Formula	Space group	System	Method	Remark	Isotropic ³¹P hyperfine coupling constant [MHz]	Axial hyperfine parameter b of phosphorus-31 (with A∥ = a + 2b) [MHz]
zinc-blende GaP	F-43m	Zn–Cd defect pair (Zn(Ga)–Cd(Ga)), charge -1, spin 1/2, about Cs symmetry, nucleus: P with 3 Ga at 2.33 to 2.35 Å and 1 Cd at 2.51 Å, 4.07 Å from the atom with the most spin	r²SCAN on HSE06 geometries	the isotropic part lacks core polarization	51.9	31.2
ZB InP	-	Si at the P position, charge 0, spin 1/2, about Cs symmetry, nucleus: P with 4 In at 2.55 to 2.57 Å, 4.16 Å from the atom with the most spin	DD-PBE0 on HSE06 geometries	sensitive to the k-mesh; the isotropic part lacks core polarization	6.42	10.2